First-principles data

ordered Hf0.5Zr0.5SeTe [P2/m], nanosheet, 2 layers by PBEsol => calculated VBM–CBM gap 0.0 eV
2H-PbI2 by PBE0@PBE => calculated VBM–CBM gap 3.6 eV; vs experiment: band gap 2.55 eV
ordered Si2.5Ge0.5N4 [R-3m] by HSE06@PBE => calculated VBM–CBM gap 3.7 eV
SnPtS2Se2 [P2/m] by PBE0@PBE => calculated VBM–CBM gap 1.3 eV
(001)-oriented ordered Mg0.8Zn0.2O surface [Immm], 7.4 Å film by LDA => calculated VBM–CBM gap 1.7 eV
CsCNS [Pnma], (100) surface, 4.0 Å film by PBE0@PBE => calculated VBM–CBM gap 5.9 eV
anatase HfO2 by PBEsol => calculated VBM–CBM gap 4.4 eV; vs experiment: HfO2 (phase not stated): band gap 5.9 eV
Nb3Te4 (niobium telluride) [P63/m], (0001) surface plane, 9.0 Å film by r²SCAN+rVV10 => calculated VBM–CBM gap 0.0 eV; vs experiment: bulk Nb3Te4 (Nb3Te4 type, P63/m): band gap 0 eV (a metal, no gap)
InCl (indium chloride) [Cmcm] by WC => calculated VBM–CBM gap 1.1 eV
CrB (chromium boride), slab model of the (001) surface, about 9 Å thick, with Nb for the outermost Cr by PBEsol => calculated VBM–CBM gap 0.0 eV
intermetallic Cu3Ru [Pm-3m] by PBEsol => calculated VBM–CBM gap 0.0 eV
ZrO2 (zirconium oxide) [Pca21] by PBEsol => calculated VBM–CBM gap 3.8 eV; vs experiment: ZrO2 (phase not stated): band gap 5.8 eV (gate oxide)
GeTe, slab model of the (100) surface, about 12 Å thick by revPBE => calculated VBM–CBM gap 0.3 eV
ordered Cd0.5Zn0.5Sn0.5Ge0.5O3 [R3] by PBE => calculated VBM–CBM gap 1.1 eV
(001)-oriented rock-salt MgSe surface [Fm-3m], 10.9 Å film by HSE06@PBE => calculated VBM–CBM gap 2.9 eV; vs experiment: bulk MgSe (zinc blende, F-43m): band gap 4.05 eV (300 K)
MgCdZnO3 (magnesium cadmium zinc oxide) [P3m1], (11-20) surface plane, 9.4 Å film by HSE06@PBE => calculated VBM–CBM gap 2.2 eV
Si3H, nanosheet, with Br for the outermost H by HSE06@PBE => calculated VBM–CBM gap 1.3 eV
SnGe2SeTe2 [P3m1], (11-20) surface, 8.4 Å film by PBE => calculated VBM–CBM gap 0.7 eV
YScN2 (yttrium scandium nitride) [P4/nmm] by HSE06 => calculated VBM–CBM gap 1.0 eV
ordered Hg0.5Zn0.5S [R3m] by HSE06@PBE => calculated VBM–CBM gap 1.4 eV
thenardite (Na2SO4) [Fddd] by HSE06@PBE => calculated VBM–CBM gap 7.0 eV
GeSi4C [Imm2] by r2SCAN => calculated VBM–CBM gap 0.0 eV
(010)-oriented B2NAs surface [C2/m], 3.9 Å film by PBE => calculated VBM–CBM gap 0.0 eV
intermetallic LuLa, slab model of the (11-20) surface, about 11 Å thick, with Sc for the outermost La by PBE => calculated VBM–CBM gap 0.0 eV